Simulation summary

Σ11 (441)/(-2-25)[1-10] asymmetric tilt grain boundary in fcc Au / r2SCAN (remark: a lower structure may exist; may depend on the cell's size) / shortest gold-gold distance 2.71 Å